Simulation summary

[HSE06 hybrid DFT] monoclinic Ge2B2O7 (space group C2/m): magnetic moment = 0.00 μB/atom
[r²SCAN+rVV10] orthorhombic Li3Y4MgSn4Bi4 (space group Amm2): magnetic moment = 0.00 μB/atom